trigonal Au9Pt2Li in P-3m1
functional: r²SCAN
ΔHf: -0.1 eV/atom